* Pd2PtAl3 (P4/mmm, tetragonal): PET-OMat-S (machine-learned potential) lowest zone-centre optic mode frequency (negative when imaginary) 64.11 cm-1
* ZrSnPtS6 (P3m1, trigonal), under +2.25% shear between [11-20] and [1-100]: rev-vdW-DF2 strain energy 1.928 meV per atom, σ_shear 1.283 GPa
* La4SnSe2S (I4/mmm, tetragonal): DFT-r2SCAN formation energy from the elements -1.98 eV atom⁻¹
* Pt4NbV3 (I4/mmm, tetragonal), with the lattice vectors of Co4NbV3: SevenNet-0 (machine-learned potential) (remark: without LO-TO splitting) highest Γ-point phonon frequency 363 cm-1
* NbIrCuPt (Pmmm): DFT-HSE06 formation energy from the elements -0.41 eV atom⁻¹
* BaY2S3 (P-3m1, trigonal): DFT-PBEsol (remark: doubtful) c-axis resistivity–mean free path product 24.26 10⁻¹⁶ Ω m²
* ZrPtPdZn (Imm2, orthorhombic), with the lattice vectors of ZrPtNiZn: PET-OMat-S (machine-learned potential) lowest zone-centre optic mode frequency (negative when imaginary) 96.86 cm-1
* VNi5 (P4/mmm, tetragonal): MACE-MPA-0 (machine-learned potential) elastic stiffness coefficient c44 121.0 GPa, Poisson's ratio (Hill) 0.326, polycrystalline P-wave velocity 5.981 km/s, transverse sound velocity vt of the polycrystalline aggregate 3.039 km/s, θD^el 453.2 K
* Ba2LuPO6 (Fm-3m, cubic), +1.6% (001) biaxial strain: DFT-HSE06 calculated band gap 6.11 eV
* ZnN (F-43m, cubic): DFT-PBEsol volume per atom 11.5 Å³ per atom
* RuPdSi (P4/nmm): r2SCAN+rVV10 D(E) averaged from about 0.4 eV below to about 0.4 eV above EF 0.900 states/eV per atom
* Pd3PtAg2S6 (P-3m1), at 16 GPa: DFT-r2SCAN (remark: without LO-TO splitting) highest Γ-point phonon frequency 393 cm-1
* Sc3In2N5 (Immm, orthorhombic): DFT-PBEsol GH 122.1 GPa, Young's modulus (Voigt–Reuss–Hill average) 304.2 GPa, Poisson's ratio (Hill) 0.246, polycrystalline P-wave velocity 7.664 km/s, transverse sound velocity vt of the polycrystalline aggregate 4.449 km/s
* ScTiIrGa (P4mm, tetragonal): vdW-DF calculated band gap 0.00 eV
* Sr2PtH4 (I4/mmm, tetragonal), -1% (001) biaxial strain: DFT-HSE06 out-of-plane strain ε⊥ for the (001) orientation 0.545 %
* Zr5V (C2/m): DFT-PBEsol (remark: without LO-TO splitting) highest Γ-point phonon frequency 202 cm-1
* Sc2FeCuCo4C2 (I4/mmm), at 4 GPa: DFT-r2SCAN lowest zone-centre optic mode frequency (negative when imaginary) 75.74 cm-1
* PtAg2 (Cmcm, orthorhombic): DFT-HSE06 calculated band gap 0.00 eV
* NaH2I (Pmmn, orthorhombic): DFT-PBEsol electron band mass 0.38 m₀
* magnesium indium selenide (I-42m, tetragonal): DFT-r2SCAN calculated band gap 1.54 eV
* TlAsF6 (R-3), +1.5% biaxial strain in the (11-20) plane: GW (G0W0 from PBEsol) calculated band gap 8.77 eV
* Mg7S2Se2Te3 (C2/m, monoclinic): DFT-PBEsol volume per atom 21.8 Å³ per atom
* LuGaO3 (R32), on the lattice of ScGaO3: DFT-HSE06 calculated direct band gap 5.811 eV
* TaVCrRu (P4mm, tetragonal): r2SCAN+rVV10 D(E) averaged from about 0.2 eV below to about 0.2 eV above EF 0.351 states/eV per atom, average Fermi velocity 3.794 10⁵ m/s